Relaxed structures from a DFT study of Cr on Si's site at the Frank partial of interstitial type in Si (Fd-3m)

They can include metastable forms and reference structures, such as a clean host or a free molecule. Learned potentials proposed many of the starting structures, and made any amorphous part.

The defect in the dipole's cell (CrSi623, charge +1, net moment 3 μB), relaxed in r2SCAN:
624
Lattice="20.0514 -20.3168 -0.0005 20.2121 20.3168 -0.0013 0 0 15.3992" pbc="T T T"
Si 25.359 -12.398 0.019
Si 18.655 -9.754 0.019
Si 14.126 -9.156 0.008
Si 20.905 -9.008 0.037
Si 14.139 -6.765 0.044
Si 30.036 6.509 -0.001
Si 25.577 6.779 0.035
Si 18.799 9.023 0.036
Si 25.588 9.174 0
Si 21.048 9.771 0.015
Si 14.332 12.399 0.017
Si 16.603 12.981 0.001
Si 25.375 -10.054 0.053
Si 27.66 -9.529 0.095
Si 27.656 -7.147 0.104
Si 20.93 -6.656 0.074
Si 29.92 -6.572 0.107
Si 23.211 -5.97 0.089
Si 16.376 -5.893 0.066
Si 29.946 -4.177 0.123
Si 23.258 -3.592 0.125
Si 16.388 -3.513 0.114
Si 25.551 -2.891 0.143
Si 11.8 -2.811 0.12
Si 18.669 -2.735 0.12
Si 21.054 2.75 0.118
Si 27.965 2.808 0.115
Si 23.338 3.528 0.106
Si 16.459 3.603 0.133
Si 23.341 5.909 0.059
Si 16.5 5.979 0.094
Si 9.778 6.555 0.127
Si 18.779 6.671 0.073
Si 12.043 7.137 0.112
Si 12.039 9.519 0.093
Si 14.322 10.055 0.054
Si 25.555 -0.466 0.248
Si 18.723 -0.364 0.183
Si 21.004 0.378 0.178
Si 14.17 2.893 0.162
Si 9.758 4.158 0.174
Si 27.861 0.285 0.312
Si 14.177 0.473 0.275
Si 11.913 -0.296 0.427
Cr 30.414 1.453 1.343
Si 8.287 -1.339 1.474
Si 5.999 -1.139 1.602
Si 33.58 -0.946 1.716
Si 5.934 1.122 1.659
Si 3.821 1.952 1.746
Si 37.759 1.982 1.745
Si 22.068 18.349 1.739
Si 19.701 -19.145 1.76
Si 17.566 -15.993 1.849
Si 6.382 -4.771 1.841
Si 8.499 -3.634 1.841
Si 35.711 -1.847 1.758
Si 33.068 1.354 1.785
Si 22.12 16.007 1.838
Si 19.92 19.163 1.761
Si 24.116 -16.066 1.874
Si 19.76 -15.2 1.863
Si 26.442 -13.258 1.943
Si 13.117 -13.126 1.882
Si 19.759 -12.868 1.902
Si 15.301 -12.194 1.898
Si 21.995 -12.14 1.921
Si 15.293 -9.844 1.93
Si 10.816 -9.569 1.895
Si 17.519 -9.001 1.949
Si 10.86 -7.188 1.889
Si 33.313 -4.738 1.896
Si 35.58 -4.175 1.875
Si 31.468 3.636 1.866
Si 6.361 4.733 1.899
Si 33.452 4.889 1.858
Si 28.854 7.198 1.893
Si 22.198 9.03 1.942
Si 28.901 9.586 1.889
Si 24.427 9.885 1.921
Si 17.699 12.161 1.918
Si 24.431 12.244 1.886
Si 19.933 12.888 1.897
Si 26.615 13.219 1.866
Si 13.246 13.253 1.942
Si 19.923 15.221 1.857
Si 28.741 -10.449 2.023
Si 22.021 -9.803 1.959
Si 24.298 -9.175 1.98
Si 30.997 -7.501 2.023
Si 24.326 -6.807 2.01
Si 17.53 -6.643 1.987
Si 26.613 -6.187 2.031
Si 12.982 -6.026 1.972
Si 19.793 -5.874 2.002
Si 12.97 -3.59 2.035
Si 19.825 -3.512 2.04
Si 15.233 -2.733 2.046
Si 24.499 2.744 2.034
Si 19.896 3.53 2.038
Si 26.768 3.596 2.021
Si 19.923 5.894 2
Si 26.736 6.036 1.961
Si 13.11 6.204 2.041
Si 22.187 6.668 1.98
Si 15.391 6.825 2.015
Si 8.695 7.489 2.037
Si 15.41 9.189 1.98
Si 17.684 9.823 1.957
Si 10.955 10.436 2.02
Si 26.669 -3.767 2.058
Si 28.968 -3.128 2.075
Si 22.116 -2.785 2.053
Si 22.155 -0.41 2.105
Si 17.58 0.423 2.115
Si 17.605 2.799 2.059
Si 10.793 3.153 2.134
Si 13.073 3.797 2.078
Si 15.309 -0.339 2.172
Si 24.433 0.349 2.152
Si 28.967 -0.649 2.311
Si 10.87 0.716 2.427
Si 8.813 -0.068 3.337
Si 31.044 0.176 3.334
Si 5.019 -1.929 3.549
Si 34.537 1.959 3.536
Si 36.713 1.185 3.637
Si 7.135 1.593 3.58
Si 20.724 -18.343 3.688
Si 32.53 -1.614 3.668
Si 2.862 -1.161 3.654
Si 36.803 -1.126 3.666
Si 2.814 1.153 3.669
Si 18.893 18.364 3.681
Si 20.831 -16.001 3.783
Si 23.049 -15.266 3.801
Si 16.503 -15.213 3.79
Si 23.08 -12.951 3.843
Si 16.446 -12.891 3.821
Si 18.657 -12.089 3.833
Si 11.962 -10.215 3.825
Si 9.708 -6.538 3.804
Si 5.175 -4.219 3.757
Si 9.724 -4.147 3.789
Si 32.245 -3.9 3.831
Si 7.443 3.876 3.821
Si 30.059 4.122 3.754
Si 34.557 4.249 3.796
Si 30.024 6.539 3.785
Si 32.137 7.738 3.808
Si 25.587 9.175 3.847
Si 27.747 10.242 3.813
Si 21.048 12.113 3.824
Si 27.788 12.61 3.795
Si 23.261 12.918 3.807
Si 16.605 12.978 3.832
Si 23.218 15.241 3.767
Si 16.622 15.299 3.785
Si 18.843 16.02 3.775
Si 25.36 -12.396 3.868
Si 25.377 -10.052 3.903
Si 18.661 -9.748 3.87
Si 27.661 -9.525 3.943
Si 14.126 -9.152 3.858
Si 20.91 -9.003 3.887
Si 14.14 -6.762 3.894
Si 20.934 -6.652 3.922
Si 23.215 -5.966 3.938
Si 16.376 -5.892 3.916
Si 27.957 2.824 3.943
Si 23.339 5.91 3.907
Si 16.5 5.979 3.943
Si 18.779 6.671 3.921
Si 25.575 6.78 3.882
Si 18.799 9.023 3.884
Si 12.039 9.52 3.943
Si 21.048 9.771 3.863
Si 14.323 10.053 3.903
Si 14.333 12.397 3.866
Si 27.657 -7.142 3.955
Si 29.917 -6.56 3.958
Si 29.935 -4.158 3.995
Si 23.264 -3.59 3.971
Si 16.389 -3.513 3.964
Si 25.558 -2.888 3.992
Si 11.799 -2.81 3.97
Si 18.67 -2.735 3.969
Si 18.725 -0.363 4.029
Si 21.007 0.379 4.021
Si 21.054 2.751 3.964
Si 14.17 2.893 4.011
Si 23.336 3.53 3.951
Si 16.458 3.603 3.982
Si 9.757 4.158 4.024
Si 9.778 6.555 3.977
Si 12.042 7.137 3.962
Si 25.594 -0.471 4.085
Si 14.175 0.472 4.124
Si 27.881 0.312 4.204
Si 11.911 -0.295 4.277
Si 8.284 -1.338 5.325
Si 31.441 1.397 5.374
Si 5.995 -1.14 5.453
Si 5.929 1.121 5.51
Si 33.718 1.172 5.516
Si 19.693 -19.144 5.601
Si 35.847 -1.943 5.609
Si 33.749 -1.092 5.567
Si 3.816 1.952 5.596
Si 37.749 1.987 5.58
Si 22.06 18.35 5.585
Si 19.909 19.161 5.605
Si 24.115 -16.067 5.724
Si 17.576 -15.99 5.708
Si 19.768 -15.202 5.718
Si 13.097 -13.181 5.731
Si 15.28 -12.213 5.747
Si 10.813 -9.565 5.747
Si 10.858 -7.186 5.74
Si 6.382 -4.77 5.691
Si 35.626 -4.242 5.726
Si 8.499 -3.633 5.691
Si 31.225 3.685 5.709
Si 6.36 4.733 5.749
Si 33.334 4.816 5.708
Si 28.863 7.192 5.727
Si 28.902 9.581 5.73
Si 24.431 12.243 5.735
Si 19.935 12.886 5.746
Si 26.614 13.22 5.715
Si 19.924 15.218 5.704
Si 22.12 16.008 5.686
Si 26.442 -13.257 5.792
Si 19.761 -12.87 5.754
Si 21.995 -12.144 5.772
Si 15.284 -9.858 5.78
Si 22.017 -9.808 5.81
Si 24.291 -9.184 5.83
Si 17.513 -9.008 5.798
Si 17.528 -6.647 5.836
Si 12.981 -6.025 5.822
Si 33.337 -4.741 5.756
Si 19.923 5.894 5.848
Si 26.737 6.042 5.808
Si 22.186 6.668 5.829
Si 22.199 9.031 5.791
Si 15.412 9.188 5.83
Si 17.684 9.825 5.804
Si 24.428 9.885 5.769
Si 17.699 12.165 5.761
Si 13.253 13.251 5.794
Si 28.742 -10.446 5.872
Si 31.001 -7.495 5.872
Si 24.313 -6.82 5.861
Si 26.593 -6.207 5.883
Si 19.792 -5.876 5.85
Si 26.632 -3.799 5.914
Si 12.969 -3.589 5.884
Si 19.826 -3.512 5.888
Si 22.118 -2.785 5.898
Si 15.232 -2.733 5.895
Si 22.16 -0.408 5.944
Si 24.499 2.747 5.876
Si 17.606 2.799 5.908
Si 19.896 3.53 5.886
Si 26.763 3.608 5.861
Si 13.073 3.796 5.928
Si 13.111 6.203 5.89
Si 15.392 6.824 5.865
Si 8.695 7.49 5.886
Si 10.956 10.44 5.868
Si 28.909 -3.156 5.956
Si 15.309 -0.338 6.02
Si 17.579 0.423 5.961
Si 24.439 0.351 5.982
Si 10.793 3.152 5.984
Si 28.84 -0.715 6.233
Si 10.867 0.715 6.279
Si 8.807 -0.067 7.189
Si 30.868 0.067 7.177
Si 5.014 -1.932 7.4
Si 7.123 1.592 7.435
Si 20.714 -18.345 7.538
Si 32.538 -1.587 7.47
Si 2.855 -1.162 7.504
Si 36.834 -1.137 7.538
Si 2.806 1.151 7.519
Si 36.806 1.176 7.528
Si 34.662 1.959 7.47
Si 18.917 18.355 7.547
Si 20.834 -16.004 7.637
Si 16.48 -15.214 7.631
Si 5.176 -4.222 7.608
Si 9.723 -4.146 7.64
Si 29.97 4.183 7.639
Si 34.525 4.251 7.624
Si 27.789 12.608 7.642
Si 23.219 15.239 7.617
Si 18.856 16.012 7.63
Si 23.051 -15.269 7.654
Si 23.08 -12.954 7.694
Si 16.441 -12.894 7.668
Si 25.359 -12.398 7.718
Si 18.653 -12.092 7.682
Si 11.961 -10.219 7.673
Si 18.656 -9.752 7.72
Si 14.123 -9.154 7.707
Si 20.904 -9.008 7.737
Si 14.139 -6.763 7.743
Si 9.707 -6.537 7.655
Si 32.25 -3.877 7.669
Si 7.441 3.874 7.671
Si 29.999 6.569 7.658
Si 25.575 6.784 7.732
Si 32.13 7.736 7.655
Si 18.8 9.024 7.733
Si 25.587 9.177 7.697
Si 21.05 9.77 7.714
Si 27.749 10.239 7.661
Si 21.049 12.112 7.675
Si 14.337 12.394 7.719
Si 23.263 12.917 7.658
Si 16.614 12.958 7.691
Si 16.641 15.272 7.653
Si 25.375 -10.055 7.752
Si 27.659 -9.529 7.793
Si 27.656 -7.147 7.804
Si 20.928 -6.657 7.773
Si 29.919 -6.567 7.811
Si 23.206 -5.972 7.789
Si 16.375 -5.893 7.764
Si 29.939 -4.171 7.846
Si 23.25 -3.596 7.823
Si 16.389 -3.513 7.812
Si 25.536 -2.891 7.845
Si 11.799 -2.81 7.82
Si 18.669 -2.735 7.816
Si 21.053 2.752 7.812
Si 27.911 2.825 7.803
Si 23.335 3.53 7.798
Si 16.461 3.603 7.832
Si 23.34 5.911 7.756
Si 16.501 5.979 7.793
Si 9.777 6.553 7.826
Si 18.781 6.671 7.771
Si 12.042 7.135 7.811
Si 12.039 9.517 7.79
Si 14.323 10.05 7.754
Si 25.531 -0.468 7.949
Si 18.725 -0.364 7.874
Si 21.005 0.379 7.863
Si 14.172 2.893 7.862
Si 9.755 4.156 7.874
Si 14.177 0.473 7.973
Si 11.912 -0.296 8.126
Si 27.787 0.304 8.074
Si 8.278 -1.34 9.175
Si 31.375 1.361 9.154
Si 5.989 -1.14 9.304
Si 33.723 -1.106 9.405
Si 5.913 1.121 9.365
Si 33.656 1.156 9.353
Si 22.068 18.348 9.445
Si 19.722 -19.147 9.477
Si 17.566 -15.989 9.55
Si 6.382 -4.777 9.544
Si 8.497 -3.635 9.542
Si 35.83 -1.943 9.461
Si 3.795 1.948 9.456
Si 37.789 1.986 9.472
Si 31.203 3.656 9.529
Si 33.314 4.799 9.549
Si 22.125 16.005 9.539
Si 19.92 19.159 9.472
Si 24.115 -16.072 9.576
Si 19.76 -15.202 9.564
Si 26.44 -13.261 9.642
Si 13.089 -13.193 9.574
Si 19.758 -12.871 9.603
Si 15.271 -12.22 9.594
Si 21.992 -12.147 9.621
Si 15.278 -9.864 9.629
Si 10.813 -9.566 9.595
Si 17.507 -9.013 9.647
Si 10.858 -7.188 9.59
Si 33.328 -4.736 9.597
Si 35.62 -4.245 9.573
Si 6.36 4.731 9.599
Si 28.844 7.218 9.59
Si 22.201 9.03 9.643
Si 28.894 9.595 9.592
Si 24.431 9.883 9.624
Si 17.704 12.154 9.62
Si 24.432 12.242 9.588
Si 19.938 12.883 9.598
Si 26.619 13.21 9.57
Si 13.25 13.254 9.641
Si 19.932 15.215 9.559
Si 28.74 -10.451 9.721
Si 22.013 -9.812 9.659
Si 24.287 -9.189 9.679
Si 31.001 -7.508 9.719
Si 24.307 -6.826 9.71
Si 17.523 -6.652 9.685
Si 26.587 -6.214 9.731
Si 12.981 -6.025 9.672
Si 19.785 -5.881 9.7
Si 12.97 -3.59 9.734
Si 19.817 -3.517 9.738
Si 22.104 -2.79 9.75
Si 15.234 -2.733 9.745
Si 24.48 2.745 9.734
Si 19.901 3.531 9.739
Si 26.738 3.606 9.717
Si 19.926 5.896 9.7
Si 26.729 6.045 9.663
Si 13.111 6.203 9.74
Si 22.191 6.668 9.681
Si 15.392 6.823 9.715
Si 8.693 7.486 9.736
Si 15.412 9.186 9.68
Si 17.687 9.818 9.658
Si 10.956 10.431 9.717
Si 26.622 -3.808 9.758
Si 28.899 -3.171 9.797
Si 22.127 -0.413 9.8
Si 24.389 0.348 9.84
Si 17.584 0.423 9.811
Si 17.609 2.799 9.759
Si 10.793 3.151 9.833
Si 13.073 3.796 9.777
Si 15.312 -0.338 9.87
Si 28.814 -0.732 10.056
Si 10.87 0.714 10.127
Si 8.812 -0.068 11.034
Si 30.839 0.074 11
Si 5.014 -1.93 11.254
Si 32.51 -1.583 11.316
Si 7.131 1.592 11.276
Si 34.601 1.947 11.319
Si 20.696 -18.347 11.427
Si 2.856 -1.162 11.364
Si 36.812 -1.138 11.392
Si 2.793 1.151 11.392
Si 36.758 1.176 11.381
Si 18.901 18.358 11.401
Si 20.829 -16.006 11.484
Si 23.047 -15.271 11.502
Si 16.473 -15.219 11.476
Si 23.076 -12.957 11.543
Si 16.435 -12.899 11.514
Si 18.648 -12.096 11.531
Si 11.961 -10.222 11.52
Si 9.708 -6.539 11.506
Si 5.175 -4.221 11.459
Si 9.725 -4.148 11.489
Si 32.242 -3.877 11.515
Si 7.443 3.875 11.521
Si 29.974 4.168 11.47
Si 34.518 4.242 11.462
Si 30.003 6.557 11.498
Si 32.13 7.731 11.499
Si 27.755 10.23 11.53
Si 21.048 12.112 11.529
Si 27.792 12.601 11.505
Si 23.261 12.918 11.51
Si 16.612 12.96 11.542
Si 23.217 15.241 11.472
Si 16.64 15.274 11.5
Si 18.853 16.014 11.479
Si 25.356 -12.402 11.568
Si 25.371 -10.059 11.602
Si 18.652 -9.756 11.569
Si 27.656 -9.534 11.642
Si 14.122 -9.156 11.556
Si 20.9 -9.012 11.586
Si 14.139 -6.765 11.593
Si 20.923 -6.661 11.622
Si 23.201 -5.979 11.637
Si 16.375 -5.894 11.615
Si 27.914 2.81 11.64
Si 23.343 5.911 11.612
Si 16.501 5.979 11.644
Si 18.78 6.672 11.623
Si 25.58 6.78 11.592
Si 18.8 9.024 11.588
Si 25.59 9.173 11.554
Si 12.04 9.516 11.641
Si 21.049 9.771 11.566
Si 14.323 10.051 11.602
Si 14.336 12.394 11.566
Si 27.65 -7.154 11.652
Si 29.916 -6.583 11.653
Si 29.932 -4.193 11.681
Si 23.241 -3.603 11.671
Si 16.388 -3.514 11.664
Si 25.525 -2.904 11.69
Si 11.8 -2.811 11.67
Si 18.669 -2.736 11.67
Si 18.721 -0.364 11.732
Si 21 0.379 11.726
Si 21.055 2.752 11.671
Si 14.171 2.893 11.711
Si 23.339 3.531 11.66
Si 16.461 3.603 11.682
Si 9.757 4.157 11.724
Si 9.777 6.553 11.676
Si 12.042 7.135 11.661
Si 25.504 -0.481 11.784
Si 14.179 0.473 11.823
Si 27.753 0.281 11.888
Si 11.914 -0.296 11.975
Si 8.288 -1.338 13.023
Si 31.313 1.337 12.997
Si 6 -1.14 13.152
Si 5.935 1.121 13.211
Si 33.599 1.169 13.231
Si 35.8 -1.935 13.316
Si 33.688 -1.094 13.258
Si 3.824 1.952 13.3
Si 22.055 18.353 13.298
Si 19.901 19.162 13.327
Si 19.646 -19.144 13.351
Si 24.116 -16.067 13.425
Si 17.561 -15.996 13.393
Si 19.757 -15.209 13.411
Si 13.089 -13.193 13.42
Si 15.272 -12.22 13.443
Si 10.816 -9.571 13.445
Si 10.86 -7.191 13.441
Si 6.383 -4.77 13.392
Si 33.332 -4.738 13.436
Si 35.619 -4.239 13.418
Si 8.5 -3.634 13.391
Si 37.683 1.979 13.36
Si 31.217 3.642 13.354
Si 6.361 4.733 13.449
Si 33.322 4.8 13.391
Si 24.431 12.243 13.438
Si 26.614 13.22 13.418
Si 19.921 15.22 13.413
Si 22.116 16.01 13.391
Si 26.442 -13.258 13.492
Si 19.752 -12.877 13.452
Si 21.986 -12.153 13.471
Si 15.28 -9.864 13.478
Si 22.007 -9.818 13.508
Si 24.281 -9.198 13.529
Si 17.509 -9.012 13.497
Si 17.525 -6.651 13.536
Si 12.982 -6.027 13.522
Si 26.746 6.034 13.52
Si 22.187 6.668 13.532
Si 28.881 7.166 13.463
Si 22.199 9.03 13.494
Si 15.411 9.189 13.531
Si 28.912 9.563 13.458
Si 17.683 9.827 13.511
Si 24.428 9.885 13.473
Si 17.697 12.167 13.477
Si 19.933 12.888 13.45
Si 13.249 13.253 13.488
Si 28.741 -10.448 13.572
Si 31.001 -7.505 13.569
Si 24.297 -6.839 13.559
Si 26.573 -6.235 13.58
Si 19.788 -5.879 13.551
Si 26.599 -3.838 13.603
Si 12.97 -3.591 13.584
Si 19.822 -3.515 13.591
Si 28.868 -3.226 13.623
Si 22.112 -2.788 13.603
Si 15.232 -2.733 13.596
Si 24.504 2.744 13.593
Si 17.606 2.799 13.61
Si 19.896 3.53 13.59
Si 26.778 3.597 13.567
Si 13.074 3.797 13.627
Si 19.923 5.894 13.551
Si 13.111 6.204 13.59
Si 15.392 6.825 13.565
Si 8.694 7.489 13.586
Si 10.956 10.434 13.568
Si 22.142 -0.412 13.658
Si 15.31 -0.339 13.721
Si 24.416 0.349 13.699
Si 17.58 0.423 13.665
Si 10.794 3.152 13.683
Si 28.772 -0.815 13.807
Si 10.873 0.715 13.976
Si 30.738 -0.037 14.78
Si 8.816 -0.069 14.886
Si 5.021 -1.93 15.099
Si 7.139 1.593 15.129
Si 20.725 -18.344 15.245
Si 32.478 -1.585 15.176
Si 2.865 -1.161 15.205
Si 36.784 -1.125 15.246
Si 2.815 1.152 15.221
Si 20.83 -16.002 15.333
Si 16.487 -15.225 15.322
Si 5.175 -4.219 15.307
Si 9.725 -4.147 15.339
Si 36.609 1.183 15.283
Si 34.389 1.933 15.283
Si 34.532 4.236 15.298
Si 27.789 12.608 15.346
Si 23.218 15.241 15.318
Si 18.838 16.023 15.333
Si 18.878 18.368 15.255
Si 23.047 -15.266 15.352
Si 23.079 -12.953 15.393
Si 16.435 -12.901 15.363
Si 18.649 -12.096 15.38
Si 11.962 -10.222 15.372
Si 9.708 -6.539 15.354
Si 32.258 -3.882 15.357
Si 7.444 3.876 15.37
Si 30.096 4.068 15.373
Si 32.14 7.727 15.354
Si 27.749 10.24 15.367
Si 21.047 12.113 15.377
Si 23.261 12.919 15.358
Si 16.617 15.303 15.366
